CoAg3Au3In5 intermetallic (space group P3m1, #156) was studied in PBEsol+SOC, where its density of states within about 0.4 eV of the Fermi energy equals 0.632 states/eV per atom, its maximum local spin moment equals 1.725 μB and its highest atom-resolved orbital moment mL in absolute value equals 0.277 μB.
Co6PdGe4 (cobalt palladium germanide) (space group P3m1, #156) was studied in MVS, where its density of states within about 0.4 eV of the Fermi energy equals 0.997 states/eV per atom, its degree of spin polarisation around EF equals -63.09 % and its maximum local spin moment equals 1.899 μB.